adsorbate-free Ru (0001) facet, C atom (bonded to 3 H and C; one of 2 alike) of intact adsorbed SiMe3(NEt2), coverage 0.99 × 10¹⁴ cm⁻² by RPBE ΔSCF on r²SCAN+rVV10 geometries (remark: not checked against measurements; the hole is probably overscreened in this small cell; a charge-transfer final state, so the main line may lie higher) → core-level C 1s binding-energy shift (relative to C bonded to 3 H and C in gaseous SiMe3(NEt2), after adding the adsorbate-free surface's work function) 0.06 eV
OH-terminated m-HfO2(-111) (terminal OH: 2.3 nm⁻², bridging OH: 2.3 nm⁻²), C atom (in C4H12GaN2; bonded to 3 H and N; one of 4 alike) of the adsorbed product of the step O-H* + Ga(NMe2)3 → O-Ga(NMe2)2* + HNMe2, coverage 0.76 × 10¹⁴ cm⁻² by PBEsol ΔSCF on r²SCAN+rVV10 geometries (remark: not checked against measurements; the product may have lower forms) → core-level C 1s binding-energy shift (relative to C bonded to 3 H and N in gaseous Ga(NMe2)3) -0.59 eV
α-cristobalite SiO2(101) with 4.9 single silanols per nm², C atom (in a molecule with no bond to the surface; bonded to 3 H and N; one of 6 alike) of intact adsorbed SiH(NMe2)3, coverage 0.61 per nm² by HSE06 ΔSCF on r²SCAN+rVV10 geometries (remark: not checked against measurements) → C 1s core-level shift (CLS) referenced to C with 3 H and one N as bonded neighbors in the free tris(dimethylamino)silane (3DMAS) molecule -0.29 eV
(0001) surface of β-Si3N4 with NH2 and NH coverages of 6.0 and 6.0 nm⁻², C atom (in a molecule with no bond to the surface; bonded to O and Co; one of 6 alike) of intact adsorbed dicobalt hexacarbonyl tert-butylacetylene, coverage 0.67 × 10¹⁴ cm⁻² by r²SCAN ΔSCF on r²SCAN+rVV10 geometries (remark: not checked against measurements; less sure, as electrons probably drifted into a level that the hole pulls down) → core-level C 1s binding-energy shift (relative to C bonded to O and Co in gaseous CCTBA, a mean over 6 such atoms) -0.98 eV, final-state (screening) part of the C 1s shift (relative to C bonded to O and Co in gaseous CCTBA, a mean over 6 such atoms) -0.74 eV